An Al atom (in C2H5Al; bonded to C, and to 3 O of the surface) of the adsorbed product of the step O-H* + O-AlEt2* → (O)2AlEt* + C2H6 (earlier: AlEt3 monomer binds at O-H and loses Et as C2H6) on α-Al<sub>2</sub>O<sub>3</sub> (0001) (hydroxylated, bridging OH: 15.3 nm⁻²) (at a coverage of 0.73/nm²) was studied in PBEsol ΔSCF on r2SCAN+rVV10 geometries (remark: its lab check passed, but had no case like this; the product may have lower forms), where its Al 2p3/2 CLS relative to the substrate component equals -0.10 eV.

Within PBEsol ΔSCF on r2SCAN+rVV10 geometries, a surface Al atom (bonded to 3 N, and to Br of the adsorbate; 0.1 Å below the adsorbate-free surface's top heavy atom) beside intact adsorbed HBr on bare AlN(10-10) (coverage 1.08 per nm²) (remark: its lab check passed, but had no case like this; at best metastable, as a reacted form is lower) is found to have an Al 2p3/2 CLS relative to the substrate component of 0.63 eV.

Within r2SCAN ΔSCF on r2SCAN+rVV10 geometries, a surface Al atom (bonded to 6 Ru and 3 Al, and to F and C of the adsorbate; 0.1 Å above the adsorbate-free surface's top heavy atom) beside reacted CF (split into C (on Al and Ru) and F (on Al and Ru)) on bare RuAl(110) surface (at a coverage of 1.00/nm²) (remark: its lab check passed, but had no case like this; other products may be lower) is found to have an Al 2p3/2 CLS relative to the substrate component of 1.18 eV, an initial-state Al 2p3/2 chemical shift referenced to the substrate signal of 1.03 eV and an Al 2p3/2 XPS shift due to final-state effects, measured from the substrate's own peak of 0.15 eV.

Within r2SCAN ΔSCF on r2SCAN+rVV10 geometries, a surface Al atom (bonded to 6 Ni and 3 Al, and to N of the adsorbate; 0.2 Å above the adsorbate-free surface's top heavy atom) beside intact adsorbed SiH3(NEt2) on bare NiAl(110) surface (at a coverage of 1.08/nm²) (remark: its lab check passed, but had no case like this) is found to have an Al 2p3/2 CLS relative to the substrate component of 0.45 eV, an initial-state Al 2p3/2 chemical shift referenced to the substrate signal of 0.54 eV and an Al 2p3/2 XPS shift due to final-state effects, measured from the substrate's own peak of -0.09 eV.